monoclinic Cu₁₀Li₁₂Te₁₁ (C2, monoclinic) by r2SCAN+rVV10 → shear modulus G 32 GPa, Young modulus 81 GPa
tetragonal Be₂Ni₃ (P4/mmm, tetragonal) by DFT (PBEsol) → shear modulus G 112 GPa, Young modulus 285 GPa